{"formula": "orthorhombic RuNi3Si8", "sg": "Fmmm, No. 69", "case": "point defect V(Ni)^{×} (site 2 of 2), 24 atoms per supercell, pure elements as reference", "xc": "DFT (LDA)", "remark": "doubtful: it includes the strain energy of another functional's geometry", "ΔE_f [eV]": 2.5}
{"formula": "Hf4Ta2NbC7", "sg": "C2/m", "xc": "PET-MAD-S 1.6 (machine-learned potential)", "average volume per atom [Å3/atom]": 12}
{"formula": "tetragonal PoGa2Se4", "sg": "I4/m, No. 87", "case": "(100) surface, t_film = 11.3 Å", "xc": "TASK", "ionization energy [eV]": 6.0}
{"formula": "trigonal YScSb2", "sg": "P-3m1, No. 164", "case": "point defect Sb(i)^{×}, 36 atoms per supercell, pure elements as reference", "xc": "mBEEF", "remark": "doubtful: it includes the strain energy of another functional's geometry", "ΔE_f [eV]": 2.2}
{"formula": "orthorhombic Pb2SnS3", "sg": "Pmmn, No. 59", "case": "(010) surface, t_film = 6.2 Å", "xc": "DFT (LDA)", "electron affinity [eV]": 3.8}
{"formula": "tetragonal V2CrMn", "sg": "P4/mmm, No. 123", "case": "point defect Mo(Mn), 1 out of 8", "xc": "DFT-r2SCAN", "DOS near E_F (about ±0.4 eV) [states/eV per atom]": 0.650}
{"formula": "Pt4ZnAl3", "sg": "I4/mmm", "case": "(100) surface, 6.0 Å film", "xc": "DFT-PBEsol", "surface energy σ [J m-2]": 1.8}
{"formula": "monoclinic Zr5Ru", "sg": "C2/m, No. 12", "case": "point defect Hf(Zr) (13-fold site), 1 out of 30", "xc": "rev-vdW-DF2", "remark": "doubtful: it includes the strain energy of another functional's geometry", "substitution energy [eV]": 0.0}
{"formula": "rhombohedral RbClF6", "sg": "R-3, No. 148", "xc": "PET-MAD-S 1.6 (machine-learned potential)", "average volume per atom [Å3/atom]": 15}
{"formula": "MgScNiCu", "sg": "F-43m", "xc": "DFT-HSE06", "DOS near E_F (about ±0.2 eV) [states/eV per atom]": 0.545, "average band velocity magnitude at E_F [10⁵ m/s]": 6.578}
{"formula": "orthorhombic K2LiGaP2", "sg": "Ibam, No. 72", "xc": "DFT-PBEsol", "mean electronic dielectric constant ε_∞": 6.722, "zero-frequency electronic refractive index (directional average)": 2.593}
{"formula": "tetragonal MgAgZn2", "sg": "I-4m2, No. 119", "case": "point defect Ag(Mg)^{×}, supercell of 32 atoms", "xc": "HSE12", "DOS near E_F (about ±0.4 eV) [states/eV per atom]": 0.185}
{"formula": "L21 TiCo2Al", "case": "point defect W(Ti), 1 out of 8", "xc": "rev-vdW-DF2", "remark": "doubtful: it includes the strain energy of another functional's geometry", "substitution energy [eV]": 1.6}
{"formula": "tetragonal Cd4O2TeSe", "sg": "I-4, No. 82", "xc": "MACE-MPA-0 (machine-learned potential)", "Hill shear modulus [GPa]": 14.99, "modulus of elasticity (Hill average) [GPa]": 41.36, "max. Γ phonon freq. (computed cell) [cm⁻¹]": 369.5, "enthalpy of mixing ΔH_mix from the I-42d end members Cd2OSe and Cd2OTe [meV atom⁻¹]": 13.51, "Voigt-Reuss-Hill Poisson ratio ν_VRH": 0.380, "longitudinal acoustic velocity (polycrystalline average) [km/s]": 3.559}
{"formula": "rhombohedral TiNbMo4Ru2", "sg": "R-3m, No. 166", "case": "(11-20) surface, t_film = 4.4 Å", "xc": "DFT-r2SCAN", "DOS near E_F (about ±0.2 eV) [states/eV per atom]": 1.012}
{"formula": "monoclinic Mg6SeS5", "sg": "Pm, No. 6", "xc": "r2SCAN+rVV10", "remark": "doubtful: it includes the strain energy of another functional's geometry", "E_f [eV per atom]": -1.6}